Computed values

TiWMo2Co12 (P-6m2) | SCAN+rVV10 (remark: doubtful: it includes the strain energy of another functional's geometry) | ΔHf: 0.0 eV atom⁻¹
TiNi5Cu2 (I4/mmm), +1.6% biaxial strain in the (001) plane | HSE12 | density of states within about 0.2 eV of the Fermi energy: 0.171 states/eV per atom | strain energy per atom: 2.344 meV per atom | mean in-plane stress (negative in compression): 2.054 GPa
Ag3NbS2Se2 (Cmm2) | PBEsol | ΔHf: -0.4 eV atom⁻¹
Hg3PbTe4 (Pm-3m) | MACE-MPA-0 (machine-learned potential) | average volume per atom: 31 A^3/atom